DFT results

| Compound | Symmetry | Case | Functional | Remark | Result |
|---|---|---|---|---|---|
| SrTi2HfO6 | P4/mmm | at 4 GPa | PBEsol | - | mean atomic volume 11.1 Å³/atom |
| Hf₂SnV₂Se₁₀ | P3̄m1 | - | LDA | without LO-TO splitting | top zone-centre optical mode 275 cm-1 |
| ordered GeS₀.₂₅Te₀.₇₅ | R3m | (0001) in-plane biaxial strain of +1%, no out-of-plane cell relaxation | r2SCAN | - | elastic strain energy 1.446 meV atom⁻¹; avg. in-plane stress (+ = tension) 0.985 GPa |
| Ru2CoNiSi4 | Cmmm | +1% biaxial strain in the (010) plane | LDA | - | calculated electronic band gap 0.00 eV |
| Rb₂NaNF₆ | Fm3̄m | - | HSE06 | - | mean atomic volume 14.3 Å³/atom |
| Pt₃AgSi₆ | R3̄m | - | BEEF-vdW | - | mean atomic volume 17.2 Å³/atom |
| ordered Ge₀.₁₂₅Si₀.₈₇₅ | Cm | under biaxial strain of -1.6% in the (010) plane | MACE-MPA-0 (machine-learned potential) | - | mean atomic volume 20.3 Å³/atom |
| TiMoGe | Pnma | - | OFR2 | - | mean atomic volume 15.6 Å³/atom |
| VTiCN | R3m | - | r2SCAN | - | formation energy per atom -1.23 eV atom⁻¹ |
| Al₇NP₆ | R3m | - | vdW-DF2 | doubtful: it includes the strain energy of another functional's geometry | formation energy per atom -0.82 eV atom⁻¹ |
| Mn₃ZnSeTe₃ | P3m1 | - | PET-OMat-S (machine-learned potential) | - | wavenumber of the lowest-lying optical phonon at the Brillouin zone centre (negative if imaginary) 27.17 cm-1 |
| VGaF₃ | Pm3̄m | under biaxial strain of +1% in the (001) plane | PBEsol+U | - | magnetic moment per atom 0.00 μB per atom |